With r2SCAN, we obtain for the Zr3NO (0001) surface in R-3 (film thickness 20.8 Å) a N(E) within ~0.2 eV of E_F of 0.502 states/eV per atom.